Simulation summary

formula; symmetry; case; method; remark; result
InGaZnO4 (amorphous, 6.9 surface OH per nm²); -; intact adsorbed N2H4, adsorbate coverage of 0.86 per nm²; r2SCAN on r2SCAN+rVV10 geometries; "one small patch, and a learned potential made the glass; the surface is metastable, as it has a lower form"; change in vacuum level on adsorption (after minus before) -0.01 eV
the gas-phase ion-pair formation e⁻ + B(NH3) → B⁻ + NH3⁺ + e⁻; -; -; PBE0-D3(BJ)//ωB97X-D3(BJ); "not checked against measurements; the neutral has a lower form"; 0 K thermochemical limit for the reaction 10.29 eV
pentatitanium trisilicide; P6_3/mcm, hexagonal; platinum diffusion via vacancies, Ti-site substitutional–vacancy pair, vacancy also on the Ti site; optB86b-vdW on r2SCAN geometries; "the same calculation in r2SCAN missed its lab check; a lower electronic state may exist"; Q at fixed vacancy concentration 2.21 eV
a Si dangling bond (backed by three O) near the interface of SiO2 on Si(001) (model 2); -; 2.6 Å into the amorphous SiO2 from interface 1, total charge 0, reaction: among the atoms of Si• + HCl, a step that breaks H-Cl and Si-H and forms Si-H and Si-Cl; r2SCAN+rVV10; "one path at one site in one model; not checked against measurements"; "initial-state energy, EIS, with the lone neutral dangling bond and HCl in the gas phase as the energy zero -0.83 eV; final-state energy, EFS, with the bare neutral dangling bond and HCl in the gas phase as the energy zero -0.35 eV; ΔE(∞), reactants and products each at infinite separation -0.22 eV"